Computed values

formula  case  theory  remark  ΔE_ads relative to the clean surface (positive = weaker adsorption) [eV]
Mo(N(CH3)2)4 adsorbed on Mo(110) precovered with 14.3 Si per nm²  1.75 nm² cell  r²SCAN+rVV10//rev-vdW-DF2  the same calculation in rev-vdW-DF2 missed its lab check on clean surfaces; includes a transfer of charge that depends on the cell, and is probably overstated; an adsorbed state may be short-lived; it binds differently on the clean surface  2.86
atomic H adsorbed on Ru(0001) precovered with 2.5 acac per nm²  1.59 nm² cell, acac: acetylacetonate  r²SCAN+rVV10//rev-vdW-DF2  the same calculation in rev-vdW-DF2 missed its lab check on clean surfaces; the clean surface's cell may differ in width  0.08
MeCp-precovered Ir(111) (1.9 ligands/nm²) with adsorbed HCOO  1.61 nm² cell  r²SCAN+rVV10//rev-vdW-DF2  the same calculation in rev-vdW-DF2 missed its lab check on clean surfaces; the clean surface's cell may differ in width  0.05